First-principles data

Calculations on an N atom (bonded to 2 H, and to 2 Ru of the surface) of intact adsorbed NH2 on pristine Ru(0001) (surface coverage 0.99 nm⁻²) with r2SCAN ΔSCF on r2SCAN+rVV10 geometries (remark: not checked against measurements) yield a ΔBE(N 1s) vs. N bonded to 3 H in gas-phase NH₃, after adding the work function Φ of the adsorbate-free surface of -2.48 eV, an initial-state N 1s CLS vs N bonded to 3 H in NH₃(g), after adding Φ of the adsorbate-free surface of 2.16 eV and a screening contribution to the N 1s binding energy shift with respect to N bound to 3 H in gaseous NH₃, with the work function of the adsorbate-free surface added of -4.64 eV.

With HSE06 on r2SCAN geometries, we obtain for a Zn atom (with a share of the trapped electrons; neighbours O at 1.93 and 1.98 Å; nearest metal Zn at 2.47 Å; 1.63 Å from the defect) at an O vacancy holding one H (charge -1; as H on metal; the missing O was bonded to 1 Ga and 3 Zn; nearest metals Zn at 1.4 Å, Zn at 1.4 Å, Zn at 1.6 Å, Zn at 3.4 Å and Zn at 3.4 Å) in a-InGaZnO (In:Ga:Zn = 1:3:6) (remark: such values missed their lab check; a learned potential made the glass; metals trap two of the electrons, and in HSE06 such forms are almost never as stable as charge +1) a QCC C_Q for Zn-67 of 46.0 MHz and a quadrupolar asymmetry of 0.38.

Calculations on a metal-ferroelectric-metal stack of (001)-oriented P4mm BaTiO₃ and Pt(001) electrodes at zero bias (17 cation planes thick, ending in TiO2, at -2% biaxial strain, fcc Pt strained to fit the film, abrupt single-domain model, planes counted from the interface that the polarization points away from) with r2SCAN+rVV10 (remark: not checked against measurements) yield a mean net Bader charge on the cations of cation layer 13 of 2.28 e, a mean net Bader charge on the cations of cation layer 14 of 1.56 e, a mean net Bader charge on the cations of cation layer 15 of 2.28 e, a mean net Bader charge on the cations of cation layer 16 of 1.55 e and a mean net Bader charge on the cations of cation layer 17 of 2.12 e.

Calculations on an unsupported 8-cation-layer (110) slab cleaved from ferroelectric o-Hf₀.₅Zr₀.₅O₂ (Pca21) (polarization along c, alternating Hf and Zr planes, 1 O per 37 Å² cell on each surface replaced by 2 F each) with r2SCAN+rVV10 (remark: not checked against measurements) yield an effective coordination number in cation layer 1 from the surface, averaged over both faces of 5.8, an effective coordination number in cation layer 2 from the surface, averaged over both faces of 6.5, an effective coordination number in cation layer 3 from the surface, averaged over both faces of 6.8 and an effective coordination number in cation layer 4 from the surface, averaged over both faces of 6.75.

With RPBE//rev-vdW-DF2, we obtain for SiOC(CH₃)(CHC(CH₃)(O))(a) fragmentation to acac(a) + Si(a) on (321)-oriented molybdenum (acac: acetylacetonate) (remark: the top lies below the separated reactants or products) a forward activation barrier from the adsorbed reactant of -0.01 eV.

Calculations on an O atom (bonded to 3 In; 3.33 Å from the defect) at an O vacancy holding one H (charge +1; as H on metal; the missing O was bonded to 3 In; nearest metals In at 1.8 Å, In at 2.2 Å, In at 2.3 Å, In at 3.2 Å and In at 3.6 Å) in a-InGaZnO (In:Ga:Zn = 10:1:1) with DFT (r2SCAN) (remark: not checked against measurements; a learned potential made the glass; without the cell's charged background, about 0.2 eV higher per unit of positive charge; with the core hole its sign may differ) yield an initial-state O 1s core-level shift (CLS) from the mean O binding energy in the defect-free film of 0.15 eV and an initial-state contribution to the O 1s binding energy shift, referenced to the same atom with no defect present of 0.15 eV.

With hybrid DFT (HSE06), we obtain for the P-C pair (P_{Si}–Cᵢ) in 4H-SiC (4H polytype, charge +1, spin 1, on the hexagonal site of Si, about Cs symmetry, nucleus: C with 1 C at 1.36 Å, 1 P at 1.70 Å and 1 Si at 1.82 Å, part of the defect, 1.36 Å from the atom with the most spin) a ¹³C hyperfine tensor eigenvalue with the smallest absolute value of 0.01 MHz, a ¹³C hyperfine principal value A2 (intermediate in magnitude) of -7.49 MHz, a largest-magnitude principal value of the ¹³C hyperfine tensor of 69.5 MHz and a core contribution to A_iso(¹³C) of -32.4 MHz.

Calculations on gaseous OEt (name: ethoxyl radical) with ωB97M-V//ωB97X-D3(BJ) (remark: not checked against measurements; a structure keeps a stray imaginary mode) yield an ionisation energy (vertical) of 10.34 eV, an IE_ad (rearranged cation structure) of 6.28 eV and a vertical electron affinity (VEA) of 1.40 eV.

Calculations on the reaction O-H* + MoOF4 → O-MoOF3* + HF at a full inhibitor layer of acetic acid (bound by AcOH + OH* → C2H3O2* + H2O; 3.4 per nm²), less one molecule per cell, on amorphous SiO2 with 4.1 OH per nm² (1.45 nm² cell, gas at 10 Pa) with transition-state theory on HSE06-D3(BJ)//r2SCAN+rVV10 (remark: not checked against measurements; one patch of a glass that a learned potential made; the slab has a lower form; with estimated vibrations) yield a common logarithm of the net per-site reaction rate in s⁻¹ at 250 °C, competition from other reactions ignored of -1.2, a common logarithm of the net per-site reaction rate in s⁻¹ at 400 °C, competition from other reactions ignored of -1.1 and a common logarithm of the net per-site reaction rate in s⁻¹ at 550 °C, competition from other reactions ignored of -1.0.

Calculations on the gas-phase reaction InF2Cl → InF2 + Cl with ωB97M(2)//PBE0-D3(BJ) (remark: not checked against measurements) yield a ΔH_diss(298 K) of the bond of 351.1 kJ mol⁻¹.

With RPBE//rev-vdW-DF2, we obtain for the formation of CH₂* and an adsorbed oxygen atom from HCHO* on silicon-terminated C49-type TiSi₂(021) (Miller indices for a < c < b) (remark: the surface itself rearranges) a forward activation barrier from the adsorbed reactant of 0.67 eV.

With DFT (r2SCAN), we obtain for V_O defect in the interface region of Al₂O₃ on GaN(0001) (2.7 Å into amorphous Al₂O₃ from interface 1 (Ga face, (0001), of GaN), site bonded to 3 Al) (remark: one site in one model; one charge is only metastable; includes a wider rearrangement of the stack; a nearby site is lower; a lower state of another sort isn't counted; not converged with the cell's size; a lower structure may be missing; the same calculation in HSE06 missed its lab check) a (+2/0) charge transition level above the VBM of GaN of 2.86 eV.

Calculations on a Si dopant on a Ti site in AlTi₂N (P6₃/mmc, No. 194) with DFT (r2SCAN) yield a local magnetic moment on Si of 0.0 μ_B, a relaxation volume of -4.6 Å^3 and a shortest Si-N interatomic distance of 1.97 Å.

Calculations on Ni(111) with adsorbed Ni(CH₂CHCH) with RPBE//rev-vdW-DF2 (remark: the same calculation in rev-vdW-DF2 missed its lab check) yield a formation energy referenced to solid Ni and gas-phase CH₄ and H₂ of 4.81 eV.

With rev-vdW-DF2, we obtain for subsurface interstitial N under the Ir(111) surface (the most weakly bound atom of an adsorbed layer of 10.3 N atoms/nm² (6 per cell), with the others left on the surface, most stable site up to 2.15 Å deep) (remark: this method missed its lab check on pure metals; reference state: metastable, as a structure with two adatoms bonded lies lower) an energy difference ΔE with respect to N at the surface adsorption site of 0.80 eV.

Calculations on the gas-phase dissociation GeMe3(OAc)⁺ → GeMe2(OAc)⁺ + CH3 with ωB97M-V//ωB97X-D3(BJ) (remark: not checked against measurements) yield a 0 K dissociation energy of 0.32 eV.

With LAK on r2SCAN geometries, we obtain for an O atom (bonded to 2 In and 1 Zn; 3.30 Å from the defect) at interstitial H (charge +1; as a hydroxyl; nearest metals Ga at 2.5 Å, In at 2.5 Å, In at 2.6 Å, Ga at 2.7 Å and In at 2.8 Å) in a-InGaZnO (In:Ga:Zn = 4:2:3) (remark: such values missed their lab check; a learned potential made the glass) a C_Q(¹⁷O) of 3.35 MHz.

With DFT (r2SCAN), we obtain for substitutional Ti on the Ru sublattice at an anti-phase boundary on (112) in AlRu (Pm-3m, No. 221) (1/2[11-1] translation, with the structure then moved off ideal parallel to the fault plane) (remark: not checked against measurements) a ΔE_seg (site adjacent to the fault plane, nearest position, negative = segregation favored) of -1.102 eV.

With PBEsol (partly with r2SCAN force constants) + T-matrix and Boltzmann transport, we obtain for a Ti dopant on a Ga site in GaP (q = +1, n_def = 1 × 10²⁰ cm⁻³, no scattering by free carriers) (remark: the same calculation in r2SCAN missed its lab check on dopants that give free carriers; from a small supercell, whose images affect the defect strongly) a κ_lat at 300 K with the defects modeled as pure mass disorder of 85.0 W/(m K).

Calculations on the gas-phase ion-pair process e⁻ + Mo(PF₃)₅ → Mo(PF₃)₄⁺ + PF₃⁻ + e⁻ with B2GP-PLYP-D3(BJ)//ωB97X-D3(BJ) (remark: not checked against measurements) yield a thermochemical threshold at 0 K of 10.62 eV.

With transition-state theory on ωB97M(2)//PBE0-D3(BJ) with Lindemann falloff, we obtain for the gas-phase reaction AlH2(CH3CH(CH3)O) → AlH2(CH3) + CH3CHO (remark: the same calculation in ωB97M-V missed its lab check on main-group rates; the saddle lies below the separated products) a log10(k_uni/s⁻¹) at 300 °C, 100 Pa N₂ buffer gas of -2.1.

With transition-state theory on rev-vdW-DF2//r2SCAN+rVV10, we obtain for the reaction [C4H9S]* + MoCl5 → Cl* + [C4H9S]MoCl4 at a full inhibitor layer of butanethiol (bound by BuSH + OH* → C4H9S* + H2O; 3.1 per nm²), less one molecule per cell, on a-Ta₂O₅ (4.7 OH/nm²) (10 Pa gas pressure, 1.27 nm² cell) (remark: not checked against measurements; one patch of a glass that a learned potential made; the slab has a lower form; with estimated vibrations) a common logarithm of the net per-site reaction rate in s⁻¹ at 250 °C, competition from other reactions ignored of 4.1, a common logarithm of the net per-site reaction rate in s⁻¹ at 400 °C, competition from other reactions ignored of 4.1 and a common logarithm of the net per-site reaction rate in s⁻¹ at 550 °C, competition from other reactions ignored of 4.0.

Calculations on the gas-phase reaction Hf(OMe)4(NH3) → Hf(OMe)4 + NH3 with a collision-limit estimate on r2SCAN-D4//PBE0-D3(BJ) (remark: not checked against measurements) yield a maximum possible log10 k∞ at 200 °C, k∞ in s⁻¹ of 9.9, a maximum possible log10 k∞ at 300 °C, k∞ in s⁻¹ of 11.0 and a maximum possible log10 k∞ at 400 °C, k∞ in s⁻¹ of 11.7.

Calculations on the gas-phase reaction Hf(OMe)4(PMe3) → Hf(OMe)4 + PMe3 with r2SCAN-D4//PBE0-D3(BJ) (remark: not checked against measurements) yield a ΔH_diss(298 K) of the bond of 49.6 kJ mol⁻¹.

With r2SCAN+rVV10 on rescaled rev-vdW-DF2 geometries, we obtain for Ni-terminated δ-Ni₂Si(100) with As substituted for one Ni atom 0.7 Å below the surface (lattice parameters b < a < c, As moves off the lattice site on relaxation) (remark: the same calculation in rev-vdW-DF2 missed its lab check on pure metals; reference state: a host atom moved far off its site) an impurity segregation energy, E(this site) − E(same site type 3.8 Å deep) of -1.80 eV.

With DFT (r2SCAN), we obtain for wz-AlN:Mg,Hf with 8.33% Mg and 8.33% Hf as percentages of all cation sites ((0001) film, 0% biaxial strain, one Al₄₀Mg₄Hf₄N₄₈ SQS) (remark: not checked against measurements) a lattice parameter a of 3.175 Å and a c lattice parameter of 5.007 Å.

Calculations on a Bi dopant on a Si site in beta-Si₃N₄ (P6₃/m, No. 176) (total magnetic moment 1 μB for q = -2 and 0 μB for q = -3) with DD-r2SCAN (remark: it has rearranged away from the named sites; one vibration describes it poorly; such barriers missed their lab check, and real ones can be far lower) yield a classical e⁻ capture barrier (CCD curve crossing, q_initial = -2) of 0.02 eV and a Marcus electron-capture barrier, q = -2 of 0.00 eV.

Calculations on splitting of chemisorbed AlBr₂Cl into adsorbed AlBrCl and a bromine adatom on Al-terminated Al₃Ti(110) with optB88-vdW//rev-vdW-DF2 (remark: the same calculation in rev-vdW-DF2 missed its lab check) yield a forward activation barrier from the adsorbed reactant of 0.14 eV and a transition-state energy referenced to the vapor-phase reactant of -2.00 eV.

With rev-vdW-DF2, we obtain for the reaction RhH(PF3)4(g) + Al(C2H5)3(g) → RhAl(s) + 4 PF3(g) + 3 C2H4(g) + 2 H2(g) (remark: this method missed its lab check, putting depositions too far uphill) a reaction energy (electronic) of 2.41 eV, a reaction free energy at 200 °C with each gas at 1 bar of -2.92 eV, a reaction free energy at 300 °C with each gas at 1 bar of -3.88 eV and a reaction free energy at 400 °C with each gas at 1 bar of -4.83 eV.

With DFT (LDA), we obtain for tetragonal (P42/nmc) Hf0.5Zr0.5O2 with Ce on 6.25% of the cation sites (clamped to the polar phase's (111) plane at +1% biaxial strain, in its own lowest orientation, one quasi-random Hf15Zr15Ce2O64 cell) (remark: not checked against measurements) a computed band gap (counting any defect levels) of 2.5 eV.

Calculations on one triplet O2 molecule in amorphous silicon oxycarbide with 9% C and no H (modelled as Si42C10O64) (at one cell's lowest site, centred 3.08 Å from the nearest atom of the undisturbed glass, closest contact O to O 3.04 Å, at rest) with r2SCAN+rVV10 (remark: the glass is a bond-switching model; the search can miss sites where the gas takes an electron or reacts) yield a net AIM charge on the molecule of -0.01 e, a ratio of the molecule's spin magnetic moment to its gas-phase value of 0.99, a length of the intramolecular bond (r_intra) of 1.224 Å, a maximum displacement magnitude among the glass matrix atoms of 0.01 Å and an energy cost of deforming the glass of 0.00 eV.

Calculations on the gas-phase dissociative ionization e⁻ + SbH2I → SbH2 + I⁺ + 2 e⁻ with CCSD(T)//ωB97X-D3(BJ) (remark: not checked against measurements) yield a thermochemical threshold at 0 K of 12.28 eV.